DFT results

compound  system  theory  remark  result
unsupported (110) nanosheet comprising 16 cationic layers of orthorhombic Pca21-Hf$_{0.5}$Zr$_{0.5}$O$_{2}$  polar axis along c, alternating Hf and Zr planes, clean surfaces  r2SCAN+rVV10  not checked against measurements  polar displacement in the film's middle as a share of the bulk's (along the bulk's direction) 100 %; polar displacement of the cations relative to the anions in the film's middle (in-plane magnitude) 0.289 Å; polar displacement of the cations relative to the anions in the film's middle (out-of-plane magnitude) 0.000 Å
unsupported (101) nanosheet comprising 8 cationic layers of orthorhombic Pca21-HfO$_{2}$  c as the polar axis, biaxial strain of +1.5%, no adsorbates  r2SCAN+rVV10  not checked against measurements; it may have no barrier to the lower form; only metastable  polar displacement in the film's middle as a share of the bulk's (along the bulk's direction) 52 %; polar displacement of the cations relative to the anions in the film's middle (in-plane magnitude) 0.150 Å; polar displacement of the cations relative to the anions in the film's middle (toward the positive face) 0.059 Å
unsupported (010) nanosheet comprising 4 cationic layers of orthorhombic Pca21-ZrO$_{2}$  polar axis along c, in-plane lattice parameters relaxed, areas refer to the as-cut cell, clean surfaces  r2SCAN+rVV10  not checked against measurements  polar displacement in the film's middle as a share of the bulk's (along the bulk's direction) 112 %; polar displacement of the cations relative to the anions in the film's middle (in-plane magnitude) 0.324 Å; polar displacement of the cations relative to the anions in the film's middle (out-of-plane magnitude) 0.000 Å